Calculated properties

## Gd-substituted SrZrO3 perovskite (2 Gd replacing Sr, 1 Sr vacancy, 8-f.u. cell), lowest-energy configuration found, zero stress, space group Pm, pseudocubic axes with a ≤ b ≤ c
GGA-PBEsol results
remark: not checked against measurements; includes local shifts around the defects
avg. Zr polar shift ∥ a: 0.039 Å
average polar displacement of Zr along b: 0.000 Å
average polar displacement of Zr along c: 0.041 Å

## Ga/F co-doped BaZrO3 perovskite (1 Ga replacing Zr and 1 F replacing O per 8 f.u.), most favorable arrangement found, cell and ions relaxed, space group P4, referred to pseudo-cubic axes a ≤ b ≤ c
r²SCAN+rVV10 results
remark: not checked against measurements; functionals disagree on whether it's polar; includes local shifts around the defects
avg. Zr polar shift ∥ a: 0.000 Å
average polar displacement of Zr along b: 0.000 Å
average polar displacement of Zr along c: 0.028 Å
polarization P from ionic displacements and formal charges: 1.6 μC/cm2

## perovskite SrZrO3 with 2 Er for Zr and 1 O vacancy in 8 formula units, lowest arrangement found, stress-free, space group Pm, pseudocubic axes a ≤ b ≤ c
r²SCAN+rVV10 results
remark: not checked against measurements; includes local shifts around the defects
avg. Zr polar shift ∥ a: 0.000 Å
average polar displacement of Zr along b: 0.025 Å
average polar displacement of Zr along c: 0.026 Å

## BaZrO3 in the perovskite structure with 1 H_i and 1 Zr-site In per 8 f.u., lowest-energy configuration found, zero stress, space group Pm, pseudocubic axes with a ≤ b ≤ c
LDA results
remark: not checked against measurements; includes local shifts around the defects
avg. Zr polar shift ∥ a: 0.005 Å
average polar displacement of Zr along b: 0.022 Å
average polar displacement of Zr along c: 0.000 Å
polarization P from ionic displacements and formal charges: 1.1 μC/cm2

## BaZrO3 in the perovskite structure with 1 H_i and 1 Zr-site Y per 8 f.u., most favorable arrangement found, cell and ions relaxed, space group P1, referred to pseudo-cubic axes a ≤ b ≤ c
r²SCAN+rVV10 results
remark: not checked against measurements; includes local shifts around the defects
avg. Zr polar shift ∥ a: 0.014 Å
average polar displacement of Zr along b: 0.013 Å
average polar displacement of Zr along c: 0.000 Å